{"formula": "orthorhombic LuCl3", "sg": "Cmcm", "xc": "r2SCAN+rVV10", "enthalpy of formation [eV atom⁻¹]": -2.60, "experimental value": "LuCl3 (γ): formation enthalpy = -227.9 kcal/mol (298 K)"}
{"formula": "beta-CuI", "sg": "P-3m1", "xc": "HSE06+D3", "calculated smallest direct gap [eV]": 2.96, "density [g/cm3]": 6.25, "energy above the convex hull of competing phases [meV per atom]": 7, "experimental value": "CuI (F-43m): band gap = 2.95 eV (298 K), density = 5.63 g/cm³ (298 K)"}